CoFe₃NbZr in No. 160 by r2SCAN (remark: not the ground state; doubtful: it includes the strain energy of another functional's geometry) => ΔE_mix vs. F4̄3m ZrNbCo₄ and F4̄3m ZrNbFe₄ 32.03 meV per atom
Co₃FeNbZr in No. 160 by mBEEF (remark: doubtful: it includes the strain energy of another functional's geometry) => ΔE_mix vs. F4̄3m ZrNbCo₄ and F4̄3m ZrNbFe₄ -5.022 meV per atom